The (110) surface of Hf3Ru2Ni (P4/mmm) (6.8 Å film) was studied in r²SCAN, where its mean nearest-neighbour distance equals 2.695 angstrom, its distance between the top and bottom atomic planes of the slab equals 4.601 angstrom and its minimum distance between any two atoms equals 2.599 angstrom.
Within HSE06+D3, a two-dimensional (2D) nanosheet of rhombohedral Ga₂SnI₆ (R3) (2L) is found to have a mean nearest-neighbour distance of 2.635 angstrom, a thickness d from the bottommost to the topmost atom of 12.27 angstrom and a mean interlayer distance of 8.016 angstrom.
Within r²SCAN, the orthorhombic Zr₃TaN₂(100) surface (Cmcm) (11.4 Å thick film) is found to have a mean nearest-neighbour distance of 2.197 angstrom, a distance between the top and bottom atomic planes of the slab of 10.50 angstrom and a minimum distance between any two atoms of 2.130 angstrom.
the monoclinic Ca₂AlBiO₆(010) surface (P2₁/c) (8.4 Å thick film) was studied in HSE, where its mean nearest-neighbour distance equals 1.976 angstrom, its distance between the top and bottom atomic planes of the slab equals 7.708 angstrom and its minimum distance between any two atoms equals 1.755 angstrom.